Calculated properties

* ordered Hg0.5Zn0.5Se (#115), Cl dopant on a Se site, substitution level 1/16: N12 (remark: doubtful: it includes the strain energy of another functional's geometry) substitution energy E_sub 0.10 eV
* Zn2HgS3 (#44): PBEsol E_f -0.59 eV per atom
* PdPt6V (#123): HSE06 density of states within about 0.4 eV of the Fermi energy 0.719 states/eV per atom
* GeSiO4 (P-421m): PBEsol V/N 8.6 Å^3/atom
* Au8Pd3 (#12), neutral vacant Pd site (next to 11 Au and 1 Pd), gold-rich, 33 atoms/cell: r²SCAN+D3(BJ)-ATM (remark: doubtful: it includes the strain energy of another functional's geometry) energy of formation 0.62 eV
* BaCs2I4 (010) (#12), 10.1 Å thick: HSE06 EA 1.98 eV
* CuPdV3 (110) (#107), 4.2 Å thick: HSEsol density of states within about 0.2 eV of the Fermi energy 0.725 states/eV per atom
* Al4NiCuRh6 (#139): PBEsol density of states within about 0.4 eV of the Fermi energy 0.698 states/eV per atom, DOS spin polarization near EF -23.39 %, largest on-site spin moment 0.804 μB, enthalpy of mixing ΔH_mix from the P4/mmm end members Rh3CuAl2 and Rh3NiAl2 -0.366 meV per atom
* Cu3YP2 (11-20) (#164), 5.9 Å thick: HSE06 VBM depth below vacuum 4.30 eV
* AlTa3 (001) (#63), 9.3 Å thick: r2SCAN density of states within about 0.2 eV of the Fermi energy 0.723 states/eV per atom
* Al5Ti (010) (#12), 12.8 Å thick: MACE-MPA-0 (machine-learned potential) surface formation energy 1.00 J m⁻²
* VO2 (Cmcm), (010) surface, 10.4 Å film: HSE06 (remark: doubtful: it includes the strain energy of another functional's geometry) surface formation energy 2.45 J m⁻²
* Bi5Sn2Ba4 (#10): LDA V/N 35.8 Å^3/atom
* Rh5AuIn4 (P4/mmm), Ag substituting for Rh (next to 8 In and 6 Rh), 1 in 20: N12 density of states within about 0.4 eV of the Fermi energy 0.561 states/eV per atom
* AlGa6InN8 (#216), neutral Al-on-Ga antisite, 32-atom supercell, referenced to the pure elements: SevenNet-0 (machine-learned potential) energy of formation -1.86 eV
* AlAu2 (110) (#36), 9.6 Å thick: AM05 work function 4.34 eV
* ZnN6 (#1), In dopant on a Zn site, substitution level 1/4: HSE06 computed maximum bandgap in the neighbourhood of the Fermi energy 2.000 eV, computed HOMO-LUMO gap 1.305 eV, net spin magnetic moment per cell 1 μB, largest on-site spin moment 0.211 μB
* TaMo2N3 (P-31m): HSEsol computed E_gap 0.00 eV
* VAlSrO5 (#15), neutral vanadium-on-Sr antisite, calculated in a cell of 32 atoms: HSE06 (remark: doubtful: two programs disagree under PBEsol) largest on-site spin moment 2.310 μB
* Sn2Rh (#140), Re dopant on a Sn site, substitution level 1/16: HSE06 density of states within about 0.4 eV of the Fermi energy 0.395 states/eV per atom
* Cu2NiBa (11-20) (#160), 6.3 Å thick: r2SCAN work function 2.98 eV
* Pt5SSe8Te (#156), neutral vacant Se site (site 8 of 8), calculated in a cell of 45 atoms: r²SCAN+D3(BJ) mean outward relaxation of the nearest neighbours around the defect 0.029 angstrom, largest displacement of a host atom 0.077 angstrom
* CuPt5 (110) (#123), 7.8 Å thick: PBEsol (remark: doubtful) density of states within about 0.2 eV of the Fermi energy 1.446 states/eV per atom
* cubic CaSiO3 perovskite (Pm-3m), Gd substituting for Ca, 1 in 8: r2SCAN (remark: doubtful) net spin magnetic moment per cell 6.667 μB, largest on-site spin moment 6.582 μB